Simulation summary

Calculations on a (11-21) slab of Cu3 Pd2 Tb1 (P6/mmm, #191) with DFT (r2SCAN) yield a specific surface energy of 1.51 J/m^2.
Calculations on a (1 1 0) slab of Ag2 Al1 Ga1 Te4 (I-4, #82) with r2SCAN+rVV10 (remark: perhaps lowered by a distortion) yield a specific surface energy of 0.59 J/m^2.